Simulation summary

| Formula | Space group | experimental value | Functional | Bulk modulus [GPa] |
|---|---|---|---|---|
| La3Cu4 | Immm | - | r2SCAN | 53 |
| O8 S2 Zr1 | Pnma | - | r2SCAN | 83 |
| Co6 P4 Y1 | P$\bar{6}$m2 | - | r2SCAN | 200 |
| B1 Ba1 Bi1 O4 | Pnma | - | r2SCAN+rVV10 | 60 |
| hcp Zn | P63/mmc | bulk modulus = 72 GPa (293 K) | r2SCAN+rVV10 | 88 |
| Mo2 S2 Sb1 | P2$_1$/m | - | r2SCAN | 86 |
| I7 W3 | P2$_1$/c | - | r2SCAN | 4 |
| Nd2Co13Ru4 | R3m | - | r2SCAN | 146 |
| Ni3Cu | Pm-3m | - | r2SCAN | 206 |
| Ru1 Sb3 Th5 | P6$_3$/mcm | - | r2SCAN+rVV10 | 90 |
| K3Ho(PO4)2 | P21/m | - | r2SCAN | 62 |
| Nd8MnCr7O24 | P-1 | - | r2SCAN+U | 190 |
| Cu2 In1 Te3 | Cc | - | r2SCAN+rVV10 | 56 |
| Cu3 Ni1 O6 | P2/m | - | r2SCAN | 201 |
| SnW12Mo11O48 | Cmmm | - | r2SCAN+U | 231 |
| Y1 Zr1 | Pbcm | - | r2SCAN | 54 |